At the PBEsol ΔSCF on r2SCAN+rVV10 geometries level, a surface Al atom (bonded to 6 Ru and 4 Al, and to Cl and W of the adsorbate; level with the adsorbate-free surface's top heavy atom) beside reacted WOCl4 (split into Cl3OW (on Al and Ru) and Cl (on Al and Ru)) on RuAl(110) (clean surface) (surface coverage 1.00 nm⁻²) (remark: its lab check passed, but had no case like this; its calibration, in a metal, may not carry over; other products may be lower) shows a binding energy of the Al 2p3/2 photoemission line (zero at the Fermi level, calibrated using one measured line) of 72.41 eV. At the r2SCAN ΔSCF on r2SCAN+rVV10 geometries level, a clean a-Al$_2$O$_3$ slab (remark: one small patch, and a learned potential made the glass; its calibration, in a metal, may not carry over) shows an Al 2p3/2 core ionization energy at an interior site around 4 Å deep (from the vacuum level, calibrated to one experimental peak) of 80.01 eV.